Simulation summary

When Ca3NSb [#194] is calculated with PBEsol (remark: without LO-TO splitting), the highest-frequency Γ mode without LO–TO splitting is 601 cm-1.

We ran PBEsol on LiInGe2O6 [#146] and found that its lowest Γ-point phonon frequency excluding acoustic modes (imaginary reported as negative) is 157.7 cm-1.

We ran PET-OMAD-S (machine-learned potential) on InGa3As2Sb2 [#38] and found that its elastic Debye temperature θ_D is 252.4 K.

We ran mBJ on CdAlSbTe [#160] and found that its computed E_g^dir is 1.719 eV.

When BaMnWO6 [#149] (ε = +2% along [11-20], all other strain components zero) is calculated with HSE06, the computed bandgap is 3.6 eV.

When InAlSb2 [#115] (ε_biax = +1.6% in the (001) plane) is calculated with MS0, the energy difference ΔE with respect to the unstrained lattice is 3.529 meV per atom and the average of the two in-plane principal stresses (tension taken as positive) is 1.078 GPa.

We ran PBEsol on ZnCd3S2Te2 [#42] and found that its lowest Γ-point phonon frequency excluding acoustic modes (imaginary reported as negative) is 44.35 cm-1.

We ran PBEsol on CaMoN2 [#194] (remark: without LO-TO splitting) and found that its highest-frequency Γ mode without LO–TO splitting is 763 cm-1.

We ran r²SCAN on Ag2CdSnBr6 [#146] and found that its direction-averaged hole mass m_h (harmonic mean) is 1.054 mₑ, its modulus of rigidity (Hill average) is 7.39 GPa, its Hill Young's modulus E_H is 20.75 GPa, its elastic constant C11 is 45.54 GPa and its elastic constant C12 is 30.34 GPa.

We ran r²SCAN on ZrAuGa [F-43m] and found that its mean atomic volume is 20 Å^3/atom.

When Be2Zn2SeS3 [C2] is calculated with WC (remark: doubtful: it includes the strain energy of another functional's geometry), the formation energy is -0.9 eV per atom.

We ran PET-OMAD-S (machine-learned potential) on W2GeSi3 [#129] and found that its formation energy is -0.3 eV per atom.

We ran PET-MAD-S 1.6 (machine-learned potential) on Li3ScAs2 [#164] (remark: without LO-TO splitting) and found that its highest-frequency Γ mode without LO–TO splitting is 472 cm-1.

We ran HSE06 on InPS2Se2 [#1] and found that its m_e* is 0.33 mₑ.

When rock-salt CaO (under uniaxial strain of -1.5% in the [110] direction) is calculated with PBEsol, the energy difference ΔE with respect to the unstrained lattice is 1.909 meV per atom and the σ (uniaxial, tension positive) is -2.983 GPa.

When NaAgCaSnS4 [#82] is calculated with MACE-MPA-0 (machine-learned potential) (remark: without LO-TO splitting), the highest-frequency Γ mode without LO–TO splitting is 315 cm-1.

We ran PBEsol on Mn3Pb [P63/mmc] and found that its mean atomic volume is 14 Å^3/atom.

When TaWN2 [#174] is calculated with HSE06 (remark: doubtful: it includes the strain energy of another functional's geometry), the formation energy is -0.7 eV per atom.

We ran PBEsol on RbMgAsCl6 [P312] and found that its mean atomic volume is 29 Å^3/atom.

When TiTaHfAl5 [#123] is calculated with PET-OMat-S (machine-learned potential), the lowest Γ-point phonon frequency excluding acoustic modes (imaginary reported as negative) is 102.9 cm-1.

When MgO2 [#63] is calculated with LDA, the mean atomic volume is 10 Å^3/atom.

We ran HSE06 on RbLiS [#187] and found that its computed bandgap is 3.3 eV.

When ZrNi2P2 [I4/mmm] is calculated with HSE12s (remark: without LO-TO splitting), the highest-frequency Γ mode without LO–TO splitting is 493 cm-1.

We ran HSE06 on Na2CaCl4 [#12] and found that its m_e* is 0.43 mₑ.

When Sr2ZnO3 [#71] is calculated with PBEsol, the bulk modulus K is 102 GPa.

We ran rVV10 on VSn2I6 [#12] (remark: without LO-TO splitting) and found that its highest-frequency Γ mode without LO–TO splitting is 181 cm-1.

When MgCd2Se3 [#164] (in the unit cell of MgCd2S3) is calculated with r²SCAN, the mean nearest-neighbour (NN) spacing is 2.674 Å and the avg. NN distance at the Se site (6 neighbors) is 2.691 Å.

We ran MACE-MPA-0 (machine-learned potential) on NbAg5 [#123] and found that its formation energy is 0.1 eV per atom.

When MoZn4 [#229] is calculated with PBEsol, the mean atomic volume is 20 Å^3/atom.

When Ir5Si [#65] is calculated with PET-OMat-S (machine-learned potential), the bulk modulus K is 304 GPa.

When CsKCd2SPo2 [Cm] (+1.2% biaxial strain in the (001) plane) is calculated with rev-vdW-DF2, the computed E_g^dir is 0.926 eV.

We ran rVV10 on SnB2O3H2 [#157] and found that its bulk modulus K is 55 GPa.